trigonal LaAgCdSb2 in P3m1, trigonal was studied in r2SCAN meta-GGA, where its average volume per atom equals 28.8 Å3/atom. SrSn2Br5Cl in Cm was studied in r2SCAN meta-GGA, where its average volume per atom equals 34.3 Å3/atom. tetragonal ZrSiO4 in I4_1/amd, tetragonal (+2% biaxial strain in the (110) plane) was studied in DFT (PBEsol), where its theoretical smallest direct gap equals 4.872 eV. Mg2SiGeSb4 in I-4 was studied in DFT (PBEsol) (remark: doubtful), where its orientationally averaged electronic relative permittivity εr,∞ equals 14.87 and its isotropically averaged refractive index n(λ → ∞) equals 3.856. Within r2SCAN meta-GGA, hexagonal Ba2CuAu in P6_3/mmc, hexagonal (-1.5% uniaxial strain along [1-100]) is found to have an average volume per atom of 38.1 Å3/atom. ZrCu2Ge in P63/mmc was studied in r²SCAN+SOC, where its average volume per atom equals 15.1 Å3/atom. rhombohedral Ti2SiN in R-3m, rhombohedral was studied in HSE06 hybrid DFT, where its C44 equals 3.50 GPa. Within MACE-MPA-0 (machine-learned potential), monoclinic Ta2W2CN3 in Pm, monoclinic is found to have a bulk modulus K of 359 GPa. Experimentally, unstrained Sr2AlNbO6 (Fm-3m) has a static permittivity of 25 (ceramic, microwave frequency). Sr2AlNbO6 in Fm-3m (+0.8% uniaxial strain along [110]) was studied in DFT (PBEsol), where its static k value equals 28.9. Within MACE-MPA-0 (machine-learned potential), tetragonal Zr3NbPd2 in P4/mmm, tetragonal is found to have a G_Hill of 24.56 GPa, an E_Hill of 69.00 GPa, a C11 of 153.7 GPa, a C12 of 124.0 GPa, a C13 of 103.8 GPa and a C33 of 132.3 GPa. monoclinic Hg4STe3 in C2/m, monoclinic was studied in DFT (PBEsol), where its theoretical bandgap energy equals 0.00 eV. Within DFT (PBEsol), RuPt2NiAl4 in Cmmm is found to have an E_f of -0.84 eV/atom.